DFT results

crystal; symmetry; system; functional; remark; bulk modulus [GPa]
ordered Ta₀.₅Nb₀.₅C; Pm; -; PET-MAD-S 1.6 (machine-learned potential); -; 236
NiCo₂; Fd-3m; on the lattice of RhCo2; BEEF-vdW; -; 129
Cr3Ni; Pm-3n; -; DFT (PBEsol); -; 271
NaZnP; P-6m2; -; hybrid DFT (HSE06); -; 44
Al₄NP₂As; Pm; -; PET-OMAD-S (machine-learned potential); -; 93
Ti2IrGe2; P4/mbm; -; MACE-MPA-0 (machine-learned potential); -; 182
C₄₄H₃₄N₂Se₆; P-1; -; rVV10; -; 13
ordered Zn₀.₈₇₅Hg₀.₁₂₅Se₀.₈₇₅Te₀.₁₂₅; P3m1; -; Stillinger-Weber (force field); -; 69
AlSBr; P2₁/m; on the lattice of AlSCl; rev-vdW-DF2; -; 28
ordered W₀.₅Mo₀.₅Co; P4/mmm; -; DFT (r2SCAN); -; 290
Nb₃BC₃; Imm2; -; PET-OMat-S (machine-learned potential); -; 270
La₂AgPb; Fm-3m; -; optB86b-vdW; -; 55
CoAg₇; Fm-3m; -; PET-OMat-S (machine-learned potential); not the ground state; 91
MgP2O6; P-31m; -; DFT (r2SCAN); -; 190
MgAgGaSe₃; Cm; -; DFT (PBEsol); -; 55
ordered ZnS₀.₇₅Se₀.₂₅; P-4m2; -; MACE-MPA-0 (machine-learned potential); -; 66
V4PbC2As; P-6m2; -; hybrid DFT (HSE06); -; 175
Ta₅W₄Ru; P4/mmm; -; PET-OMat-S (machine-learned potential); -; 240
NbMoSi2C4; P3m1; -; DFT (PBEsol); -; 210
Ba₂Ag₄InSn₃; P-4m2; -; PET-OMAD-S (machine-learned potential); -; 55
CrIr₂; C2/m; -; DFT (PBEsol); -; 356
Ru3Co; Imm2; -; DFT (r2SCAN); -; 294
PbSi₄O₉; P-6c2; -; DFT (r2SCAN); -; 151
KBiHf2O6; R3; -; DFT (PBEsol); doubtful: two programs disagree under PBEsol; 123
Ti₂FeCu; P4/mmm; -; DFT (PBEsol); -; 173
CdHg₅SSe₅; P3m1; -; PET-MAD-S 1.6 (machine-learned potential); -; 48
Sr2NiPd; P63/mmc; -; DFT (r2SCAN); -; 27
Pd₇Ag₄; C2/m; -; EAM (force field); -; 150
SrAu2Zn2; P4/nmm; -; hybrid DFT (HSE06); -; 66
Ta3VAu2; P1; -; PET-MAD-S 1.6 (machine-learned potential); -; 176
Ca2GeO4; Ama2; -; rigid-ion Morse (force field); -; 77
Sc₃SnP₂; P6₃/mmc; -; HISS; -; 91